Simulation summary

When an O atom (bonded to 3 In and 1 Zn; 1.90 Å from the defect) at interstitial H (charge -1; as a hydroxyl; nearest metals Zn at 2.5 Å, In at 2.5 Å, In at 2.6 Å, Zn at 2.6 Å and In at 3.6 Å) in amorphous InGaZnO4 with a low mass density of 5.24 g cm⁻³ is calculated with HSE06 on r2SCAN geometries (remark: such values missed their lab check; a learned potential made the glass; metals trap two of the electrons, and in HSE06 such forms are almost never as stable as charge +1; includes a lasting rearrangement of the glass), the C_Q(¹⁷O) is 1.97 MHz.